Simulation summary

cadmium(II) selenide [P6_3mc], wurtzite, (10-10)[-12-10] shear, all other stress components relaxed by RPBE → true (Cauchy) shear stress when sheared by 1.4% 0.20 GPa, true (Cauchy) shear stress when sheared by 3.5% 0.49 GPa, true (Cauchy) shear stress when sheared by 7% 0.95 GPa, true (Cauchy) shear stress when sheared by 10.5% 1.38 GPa, true (Cauchy) shear stress when sheared by 14% 1.74 GPa, true (Cauchy) shear stress when sheared by 17.5% 2.04 GPa
SiO2 [P41212], α-cristobalite structure, in shear on (011) along [100], other stresses relaxed by PBEsol → true (Cauchy) shear stress when sheared by 42% 13.7 GPa, true (Cauchy) shear stress when sheared by 45.5% 15.2 GPa, true (Cauchy) shear stress when sheared by 47.2% 15.8 GPa